DFT-r2SCAN predicts that Ca(SH)2 (Pnnm) has an E_f of -1.07 eV/atom.
DFT-r2SCAN gives BeCdO2 (I-42d, tetragonal) an E_f of -2.01 eV/atom.
DFT-r2SCAN gives defect chalcopyrite Ga2HgS4 an E_f of -0.68 eV/atom.
r2SCAN+U predicts that Mn2P4O13 (P21/c, monoclinic) has an E_f of -2.33 eV/atom.
DFT-r2SCAN predicts that MoNbC (Fdd2, orthorhombic) has an E_f of -0.37 eV/atom.
DFT-r2SCAN predicts that GaTa2N (P63/mmc, hexagonal) has an E_f of -0.71 eV/atom.
DFT-r2SCAN predicts that ordered MgTe0.75Se0.25 (Pm-3m, cubic) has an E_f of -1.07 eV/atom.
DFT-r2SCAN gives Mg2SbN3 (C2/m) an E_f of -0.53 eV/atom.
r2SCAN+U gives Ca3Mn2Ge3O12 (I41/a) an E_f of -2.50 eV/atom.
DFT-r2SCAN gives Al4CuMn3 (Pmmm, orthorhombic) an E_f of -0.29 eV/atom.
r2SCAN+rVV10 predicts that GaMg2AgSe4 (I-42m, tetragonal) has an E_f of -0.98 eV/atom.
DFT-r2SCAN gives GaMnB (Cmcm, orthorhombic) an E_f of -0.15 eV/atom.
r2SCAN+rVV10 gives SnHgCuAgS4 (I-4, tetragonal) an E_f of -0.35 eV/atom.
DFT-r2SCAN predicts that Ni3PtSi4 (P21/m) has an E_f of -0.53 eV/atom.
revTPSS predicts that GaAu (Pnma, orthorhombic) has an E_f of -0.22 eV/atom.
DFT-r2SCAN predicts that AlCr4 (I4/m, tetragonal) (non-spin-polarized) has an E_f of 0.13 eV/atom.
r2SCAN+rVV10 predicts that Cd3Se2S (Cc, monoclinic) has an E_f of -0.74 eV/atom.
DFT-r2SCAN predicts that HgCdSeS (R3m) has an E_f of -0.51 eV/atom.
r2SCAN+U gives Ti2Fe2O7 (C2/m, monoclinic) an E_f of -2.48 eV/atom.
r2SCAN+rVV10 gives BaCaP4O12 (P21/c) an E_f of -2.77 eV/atom.
DFT-r2SCAN predicts that Sr(OH)2 (Pnma) has an E_f of -1.97 eV/atom. Experimentally, it has a formation enthalpy of -228.7 kcal/mol (298 K).
DFT-r2SCAN gives ordered CoGa0.5Al0.5 (Fm-3m, cubic) an E_f of -0.36 eV/atom.
rev-vdW-DF2 predicts that HfSb (Cmcm, orthorhombic) has an E_f of -0.55 eV/atom.
DFT-r2SCAN predicts that Ir3Sc4 (R-3m, rhombohedral) has an E_f of -0.99 eV/atom.
r2SCAN+U gives Fe5Ni2Li5O12 (P2/m, monoclinic) an E_f of -1.80 eV/atom.
r2SCAN+rVV10 gives 1T-PtS2 an E_f of -0.44 eV/atom. In the lab, it shows a formation enthalpy of -108.8 kJ/mol.
DFT-r2SCAN gives Fe4YSi2 (Pnnm, orthorhombic) an E_f of -0.39 eV/atom.
DFT-r2SCAN predicts that Gd2BaO4 (Pnma, orthorhombic) has an E_f of -3.48 eV/atom.
DFT-r2SCAN predicts that Rh4NbMg3 (Pmmm, orthorhombic) has an E_f of -0.58 eV/atom.
r2SCAN+U gives V3Mn2O8 (Pca21, orthorhombic) an E_f of -2.34 eV/atom.
DFT-r2SCAN gives RuCoSr2O6 (C2/m, monoclinic) an E_f of -2.08 eV/atom.
DFT-r2SCAN predicts that Y3Cu2Ga (P-3m1) has an E_f of -0.37 eV/atom.